amorphous Zn77W14Ga9 oxide was studied in r2SCAN with HSE06's shift (remark: a learned potential made the glass), where its refractive index at 633 nm equals 2.030.

Al₂O₃-Ta₂O₅-La₂O₃-SiO₂ glass (19.3 mol% Ta₂O₅, 18.3 mol% La₂O₃ and 16.5 mol% SiO₂, balance Al₂O₃) was studied in DFT-HSE06 (remark: a learned potential made the glass), where its computed gap with tail states equals 5.23 eV.

Al₂O₃-SiO₂-HfO₂ glass (37.2 mol% SiO₂ and 7.8 mol% HfO₂, balance Al₂O₃) was studied in r2SCAN with HSE06's shift (remark: a learned potential made the glass), where its computed Tauc gap equals 5.98 eV and its refractive index at 633 nm equals 1.647.

Within r2SCAN+rVV10, Si₀.₄₇H₀.₃₆N₀.₁₇ glass (density 2.160 g/cm³) (remark: a learned potential made the glass) is found to have a Young's modulus of 88.0 GPa, a mean coordination of 3.73, a mean bond length of 2.057 Å, a formation energy of -0.189 eV/atom and a pressure of 2.8 GPa.

amorphous La60Si33Te7 oxide was studied in DFT-r2SCAN (remark: a learned potential made the glass), where its static dielectric constant equals 17.4.

Within r2SCAN+rVV10, Si₀.₃₉B₀.₁₆C₀.₄₅ glass (density 2.735 g/cm³) (remark: a learned potential made the glass) is found to have a Young's modulus of 289 GPa, a mean bond length of 1.872 Å, a formation energy of 0.161 eV/atom and a pressure of -6.3 GPa.

Ta₂O₅/La₂O₃-doped HfO₂ glass (8.3 mol% Ta₂O₅ and 2.8 mol% La₂O₃) was studied in r2SCAN+rVV10 (remark: a learned potential made the glass), where its density equals 9.088 g/cm³, its Young's modulus equals 127 GPa, its mean coordination of the cations equals 6.37, its mean bond length equals 2.106 Å and its formation energy equals -3.63 eV/atom.

Within r2SCAN+rVV10, amorphous La55Si45 oxynitride with 44% N (remark: a learned potential made the glass) is found to have a density of 5.145 g/cm³, a Young's modulus of 93.3 GPa, a mean coordination of the cations of 5.55, a mean bond length of 2.270 Å and a formation energy of -2.56 eV/atom.